Calculated properties

A Ga atom (bonded to 4 O; 3.55 Å from the defect) at interstitial H (charge -1; as H on metal; nearest metals Ga at 1.5 Å, Ga at 3.6 Å, Ga at 3.6 Å and Zn at 3.9 Å) in amorphous InGaZnO4 of low density (4.75 g/cm³) was studied in LAK on r²SCAN geometries (remark: such values missed their lab check; a learned potential made the glass; usually not the lowest form at this charge), where its ⁷¹Ga quadrupole coupling constant (C_Q) equals 21.2 MHz.